First-principles data

| formula | space group | system | theory | result |
|---|---|---|---|---|
| MgAg4Al2(0001) slab | R-3m | 13.9 Å slab | PET-OMat-S (machine-learned potential) | surface energy 0.64 J/m² |
| Sc4IrCo2(0001) slab | R-3m | 14.2 Å slab | DFT (PBEsol) | work function 2.89 eV |
| RhPd2In6(11-20) slab | P-3m1 | 8.9 Å slab | DFT (PBEsol) | work function 4.30 eV |
| ordered Ge0.25Si0.75(110) slab | I-42d | H-capped slab of thickness 11.6 Å | HSE06 hybrid DFT | theoretical band gap 1.55 eV |